Ge vacancy close to the interface of a Si<sub>0.5</sub>Ge<sub>0.5</sub> epilayer pseudomorphically strained to Si(001), distance into Si<sub>0.5</sub>Ge<sub>0.5</sub> from interface 1: 7.7 Å, first coordination shell of 3 Ge and 1 Si | DFT-HSE06 (remark: one site in one model; a nearby site is lower; a lower state of another sort isn't counted; this method missed its lab check) | vertical CTL from q = 0 to q = -1 with respect to the Si<sub>0.5</sub>Ge<sub>0.5</sub> VBM 0.44 eV | reorganisation energy released in charge state -1 after vertical charge transition from 0 0.15 eV | vertical CTL from q = -1 to q = 0 with respect to the Si<sub>0.5</sub>Ge<sub>0.5</sub> VBM 0.15 eV | reorganisation energy released in charge state 0 after vertical charge transition from -1 0.14 eV | mass-weighted displacement ΔQ between charge states 0 and -1 3.0 amu^½ Å